SrPdZn4 (F-43m)
functional: DFT (PBEsol)
remark: without LO-TO splitting
highest zone-center phonon frequency: 258 cm-1

RbMgInF4 (I4mm)
functional: r2SCAN meta-GGA
remark: without LO-TO splitting
highest zone-center phonon frequency: 472 cm-1

ZnInAsS (R3m, No. 160)
functional: N12-SX
theoretical smallest direct gap: 1.036 eV

MgZn3O4 (R-3m, No. 166), at 8 GPa
functional: DFT (PBEsol)
lowest optical phonon at the zone centre (negative if imaginary): 107.8 cm⁻¹
mean lattice thermal conductivity at 300 K: 9.010 W/(m K)
lattice thermal conductivity across the c axis at 300 K: 9.775 W/(m K)
lattice thermal conductivity along the c axis at 300 K: 7.479 W/(m K)
mean lattice thermal conductivity at 300 K with a single isotope of each element: 9.197 W/(m K)